Computed values

Calculations on CH3CH2I* dissociation to CH3CHI* + H* on CO/Ir(111) with 7.8 CO species/nm² (periodic surface cell of 1.03 square nanometres) with rev-vdW-DF2 (remark: this method missed its lab check on clean surfaces' barriers; the barrier may be too high, as the path starts above the reactants' lowest state; the layer rearranges into a higher form than its reference, and a lower one may exist) yield an energy of the activated complex relative to the reactant in the gas phase of 0.74 eV and a transition-state energy relative to that on the clean surface, both referenced to the gas phase of 1.11 eV.
With optB88-vdW//rev-vdW-DF2, we obtain for the dissociation of adsorbed HCOOH into adsorbed COOH and H on Ru(10-15) with 1.8 preadsorbed ethylbenzene molecules per nm² (1.69 nm² cell, PhEt: ethylbenzene) (remark: the same calculation in rev-vdW-DF2 missed its lab check on clean surfaces' barriers; any barrier to entering the layer is left out; the saddle is mainly another motion than the bond's breaking) an energy of the activated complex relative to the reactant in the gas phase of -1.11 eV.
With RPBE//rev-vdW-DF2, we obtain for the reaction Rh(C2H4)2(acac)* → Rh(C2H4)2* + acac* on Rh(111) precovered with 6.4 CH3 per nm² (1.57 nm² cell, acac: acetylacetonate) (remark: the barrier may be too high, as the path starts above the reactants' lowest state; the saddle is mainly another motion than the bond's breaking) an energy of the activated complex relative to the reactant in the gas phase of 4.29 eV.
With optB88-vdW//rev-vdW-DF2, we obtain for MoO2Br2(ads) → MoOBr2(ads) + O(ads) on Si-terminated tetragonal MoSi2(112), CH3-precovered at 6.5 nm⁻² (periodic surface cell of 1.24 square nanometres) (remark: the same calculation in rev-vdW-DF2 missed its lab check on clean surfaces' barriers; the layer has a lower arrangement that the search missed; the saddle has no imaginary mode on a rigid slab; the surface itself rearranges; the layer rearranges into a higher form than its reference, and a lower one may exist; may include a further rebuilding of the surface) an energy of the activated complex relative to the reactant in the gas phase of -1.28 eV and a transition-state energy relative to that on the clean surface, both referenced to the gas phase of 1.45 eV.
Calculations on CH3CH2I(ads) → C2H5(ads) + I(ads) on Mo(110) at a Br precoverage of 5.3 nm⁻² (periodic surface cell of 1.12 square nanometres) with optB88-vdW//rev-vdW-DF2 (remark: the same calculation in rev-vdW-DF2 missed its lab check on clean surfaces' barriers; the layer rearranges into a higher form than its reference, and a lower one may exist; any barrier to entering the layer is left out) yield an energy of the activated complex relative to the reactant in the gas phase of -0.49 eV.
With rev-vdW-DF2, we obtain for the reaction WO2Cl2* → WOCl2* + O* on Si-terminated tetragonal WSi2(112) precovered with 4.0 N(CH3)2 per nm² (1.24 nm² cell) (remark: this method missed its lab check on clean surfaces' barriers; the surface itself rearranges; the layer rearranges into a higher form than its reference, and a lower one may exist; any barrier to entering the layer is left out) an energy of the activated complex relative to the reactant in the gas phase of -0.54 eV.
Calculations on Ti(C6H6)2(ads) → Ti(C6H6)(ads) + C6H6(ads) on Si-terminated TiSi2(111) (C54 phase) precovered with 8.8×10¹⁴ Cl atoms/cm² (periodic surface cell of 1.82 square nanometres) with rev-vdW-DF2 (remark: this method missed its lab check on clean surfaces' barriers; the layer has a lower arrangement that the search missed; the barrier may be far too high, as the path may not begin at the reactant's lowest pose; the surface itself rearranges; the layer rearranges into a higher form than its reference, and a lower one may exist; may include a further rebuilding of the surface; any barrier to entering the layer is left out; DFT didn't follow the whole path) yield an energy of the activated complex relative to the reactant in the gas phase of -0.89 eV.
With optB88-vdW//rev-vdW-DF2, we obtain for the reaction H2O* → OH* + H* on Si-terminated PtSi(011) (axes b < a < c) precovered with 7.6 O per nm² (1.58 nm² cell) (remark: the same calculation in rev-vdW-DF2 missed its lab check on clean surfaces' barriers; the layer has a lower arrangement that the search missed; the surface itself rearranges; counts from the reactant's rearranged layer; may include a further rebuilding of the surface; any barrier to entering the layer is left out) an energy of the activated complex relative to the reactant in the gas phase of -0.34 eV.
With rev-vdW-DF2, we obtain for the reaction Si3H8* → SiH3SiH2SiH2* + H* on Ni/Si-terminated NiSi(111) precovered with 1.9 Me-amd per nm² (1.54 nm² cell, Me-amd: N,N'-dimethylacetamidinate) (remark: this method missed its lab check on clean surfaces' barriers; the layer rearranges into a higher form than its reference, and a lower one may exist; the search may have missed a lower arrangement of the layer; the saddle is mainly another motion than the bond's breaking; a reactant or product has no intact minimum) an energy of the activated complex relative to the reactant in the gas phase of -0.18 eV.
With r²SCAN+rVV10//rev-vdW-DF2, we obtain for AlI3(a) → AlI2(a) + I(a) on Al-terminated Al3Ti(110) predosed to a coverage of 17.9 Ti atoms/nm² (periodic surface cell of 1.4 square nanometres) (remark: the same calculation in rev-vdW-DF2 missed its lab check on clean surfaces' barriers; the surface itself rearranges; the program warned about an electronic state; the saddle is mainly another motion than the bond's breaking; further bonds break past the saddle) an energy of the activated complex relative to the reactant in the gas phase of -4.26 eV.